Compound, Symmetry, Method, Calculated direct-gap volume deformation potential a_V [eV], Bulk modulus [GPa]
O9Sb2Sr3Zn, "P-3m1, No. 164", r2SCAN meta-GGA, -7.32, 151
InK2P2S7, "C2/m, No. 12", r2SCAN+rVV10, -0.49, 19.3